Simulation summary

At the DFT (r2SCAN) level, the (110) surface of Zr₄CN [#109] (5.4 Å thin film) shows a mean distance to the nearest neighbour of 2.218 Å, a distance between the film's outermost nuclei of 4.203 Å and a shortest distance between two atoms of 2.135 Å.

At the v2-sregTM level, a (100) film of FeCo2Pt (about 7 Å thick, with Ru for the outermost Fe) shows a work function of 4.9 eV.

According to PET-OMAD-S (machine-learned potential), Sc₄PtCu₂Ga [#166] has a bulk modulus of 101 GPa.

At the r2SCAN+rVV10 level, Se-site I (site 4 of 6) in ordered Sn₀.₅Ge₀.₅Se₀.₇₅Te₀.₂₅ [#6] (1 out of 12) shows a lattice constant a of 9.301 Å, a lattice constant b of 4.064 Å, a lattice constant c of 11.40 Å, a mean distance from the doped site to its 3 nearest neighbours of 3.134 Å and a change in volume per atom of 0.845 %.

According to SevenNet-0 (machine-learned potential), the (010) surface of PtPdTe2Se2 [Pc] (13.0 Å film) has a surface energy of 0.1 J/m2.

According to optB88-vdW, the (110) surface of Ta₅W₃ [#123] (6.8 Å thin film) (remark: doubtful: it includes the strain energy of another functional's geometry) has a surface energy of 3.0 J/m2.

According to MACE-MPA-0 (machine-learned potential), La₄AsN₃ [#221] (remark: doubtful: the cell and its end members may not have kept one structure) has an energy of mixing from LaN and LaAs in the Fm-3m structure of 306.3 meV/atom.

At the MS-B86bl level, the (100) surface of HfMoN [#129] (9.5 Å thin film) shows a density of states within about 0.2 eV of the Fermi level of 0.575 states/eV per atom.

At the DFT (r2SCAN) level, the (101̄0) surface of MgCu₃Zn₂ [#194] (7.2 Å thin film) shows a surface energy of 1.5 J/m2.

According to DFT (PBEsol), a (101) thin film of Mg₅Zr₄ (film thickness ca. 8 Å, Miller indices {103} in the underlying tetragonal lattice, Cd substitution at the outermost Mg positions) has a mean distance to the nearest neighbour of 2.914 Å, a height between the outermost atoms of 5.417 Å and a distance from a replaced site to the nearest atom of the rest of the film of 2.929 Å.

At the r2SCAN+D3(BJ)+SOC level, LaRhGa [#194] shows a density of states within about 0.4 eV of the Fermi level of 0.694 states/eV per atom.

According to hybrid DFT (HSE06), the (0001) surface of calcium hafnate [#148] (10.1 Å thin film) has a computed smallest direct gap of 4.621 eV.

At the HSE12s level, InGa₄AlSb₆ [#6] shows a computed widest gap near the Fermi level of 0.788 eV and a computed gap between filled and empty levels of 0.788 eV.

At the r2SCAN+SOC level, the (10-10) surface of Hf2GaN [P63/mmc] (8.3 Å film) (remark: doubtful: it includes the strain energy of another functional's geometry) shows a surface energy of 2.4 J/m2.

At the hybrid DFT (HSE06) level, tantalum arsenide [#63] shows a computed band gap of 0.0 eV.

At the TM level, the (110) surface of Ti₃MoPt [#63] (8.5 Å thin film) (remark: doubtful: it includes the strain energy of another functional's geometry) shows a surface energy of 2.8 J/m2.